DFT results

Crystal	Symmetry	System	Theory	Result
wurtzite AlN	P63mc	Be on Al's site next to a vacancy of N, charge +1, Cs symmetry, atom: the defect's Be, with 3 N as neighbours	r2SCAN	single-atom (Einstein) wavenumber (stiffest axis, with all other atoms held) 673 cm-1; single-atom (Einstein) wavenumber (middle axis, with all other atoms held) 651 cm-1; single-atom (Einstein) wavenumber (softest axis, with all other atoms held) 523 cm-1
wurtzite BeO	P63mc	B on Be's site next to F on O's site, charge -1, C1 symmetry, atom: the defect's B, with 2 O and 2 Be as neighbours	r2SCAN	single-atom (Einstein) wavenumber (stiffest axis, with all other atoms held) 872 cm-1; single-atom (Einstein) wavenumber (middle axis, with all other atoms held) 640 cm-1; single-atom (Einstein) wavenumber (softest axis, with all other atoms held) 537 cm-1
diamond cubic Si	-	substitutional aluminum impurity paired with interstitial nickel, charge -1, Cs symmetry, atom: the defect's Al, with 4 Si and 1 Ni as neighbours	PBEsol at r2SCAN's lattice	single-atom (Einstein) wavenumber (stiffest axis, with all other atoms held, 64-site cell, one k-point) 407 cm-1
BN	F-43m	C on B's site next to O on N's site, charge 0, C3v symmetry, atom: the defect's C, with 3 N as neighbours	RPBE at r2SCAN's lattice	single-atom (Einstein) wavenumber (stiffest axis, with all other atoms held, 96-site cell, one k-point) 1041 cm-1
rock-salt MgO	-	boron dopant on a magnesium site paired with a fluorine dopant on an oxygen site, charge -1, C1 but nearly Cs symmetry, atom: the defect's F, with 4 Mg as neighbours	r2SCAN	single-atom (Einstein) wavenumber (stiffest axis, with all other atoms held) 472 cm-1; single-atom (Einstein) wavenumber (middle axis, with all other atoms held) 385 cm-1; single-atom (Einstein) wavenumber (softest axis, with all other atoms held) 243 cm-1
wurtzite ZnO	-	phosphorus dopant on an oxygen site, charge -1, C3v symmetry, atom: the defect's P, with 4 Zn as neighbours	HSE06 at r2SCAN's lattice	single-atom (Einstein) wavenumber (stiffest axis, with all other atoms held) 381 cm-1